Simulation summary

With r2SCAN, we obtain for B2 cobalt monosilicide ((001) plane strained biaxially by -1.5%) a cell volume per atom of 10.4 Å^3/atom.
With PBEsol, we obtain for LaZrNi2Ge2 (P-3m1) a cell volume per atom of 17.9 Å^3/atom.
Calculations on YPO2S (P3m1) with HSE06 yield a cell volume per atom of 15.9 Å^3/atom.
Calculations on Sr2BiSbO6 (R-3) (at 4 GPa) with CHGNet 0.3.0 (machine-learned potential) yield a cell volume per atom of 14.7 Å^3/atom.